Sr2AgGa3Al4 (space group P-4m2), Li substituting for Ag, 1 in 4
functional: HSE06
energy of substitution: 0.16 eV

(110) ordered Ba$_{0.75}$Ca$_{0.25}$ surface (space group P4/mmm), 13.5 Å film
functional: r2SCAN
work function Φ: 2.43 eV

(101) MgCo$_{5}$Ga$_{4}$ surface (space group P4/mmm), 11.2 Å film
functional: r2SCAN
remark: doubtful
total magnetic moment per atom: 0.30 μB/atom

Ca$_{3}$Pt$_{2}$Rh$_{2}$Ge$_{4}$ (space group C2/m), In$_{Ge}$ center (3-fold site), 1 in 12
functional: r2SCAN
a-axis length: 5.909 Å
b-axis length: 25.12 Å
lattice parameter c: 4.130 Å
average distance from the impurity site to the 3 nearest atoms: 2.632 Å
ΔV$_{atom}$/V$_{atom}$: 1.160 %

(001) YBiO$_{4}$ surface (space group P2/c), 5.4 Å film
functional: r2SCAN
E$_{vac}$ − E$_{CBM}$: 5.59 eV

Rb$_{3}$KAg$_{2}$P$_{2}$ (space group Pm), Hg$_{Ag}$ center, 1 in 8
functional: PBEsol
energy of substitution: 0.59 eV

Mn$_{3}$Sn$_{2}$Se$_{2}$ (space group R$\bar{3}$m)
functional: MS-B86bl
DOS within ~0.4 eV of E$_{F}$: 0.489 states/eV per atom
degree of spin polarisation around E$_{F}$: -6.75 %
largest single-site spin moment (m$_{max}$): 2.017 μ_B

La$_{3}$Pt$_{4}$Ga$_{4}$ (space group C2/m), Zn$_{Pt}$ center (6-fold site), 1 in 12
functional: r2SCAN
a-axis length: 8.425 Å
b-axis length: 14.61 Å
lattice parameter c: 4.240 Å
average distance from the impurity site to the 6 nearest atoms: 2.678 Å
ΔV$_{atom}$/V$_{atom}$: 0.196 %

(001) V$_{4}$AlSe$_{8}$ surface (space group F$\bar{4}$3m), 15.1 Å film
functional: PBEsol
total magnetic moment per atom: 0.37 μB/atom

MgGa (space group Cmcm), Pb$_{Mg}$ center, 1 in 12
functional: LDA
DOS within ~0.4 eV of E$_{F}$: 0.318 states/eV per atom

HgZn$_{3}$S$_{2}$Se$_{2}$ (space group P3m1), S$_{i}^{0}$ center, 48-atom cell
functional: HSE06
largest displacement of a host atom: 1.798 Å

ZrVN2 (space group I41/amd)
functional: vdW-DF
remark: not the ground state
DOS within ~0.4 eV of E$_{F}$: 0.639 states/eV per atom
degree of spin polarisation around E$_{F}$: 50.95 %
largest single-site spin moment (m$_{max}$): 1.506 μ_B

InGaSeTe, sheet
functional: r2SCAN
remark: doubtful
valence band maximum below the vacuum level: 5.24 eV

zirconium germanate (space group C2/c), Na$_{Zr}$ center, 1 in 4
functional: MS2
net spin magnetic moment per cell: 3 μ_B
largest single-site spin moment (m$_{max}$): 0.554 μ_B

ordered PtS$_{0.75}$Se$_{1.25}$ (space group Cm), nanosheet, 1 layer
functional: HSE06+D3
nearest-neighbor distance averaged over all atoms: 2.428 Å
thickness d from the bottommost to the topmost atom: 2.763 Å
a-axis length: 3.613 Å
b-axis length: 12.51 Å

SiBiTe$_{3}$, nanosheet
functional: MS0
E$_{vac}$ − E$_{CBM}$: 3.89 eV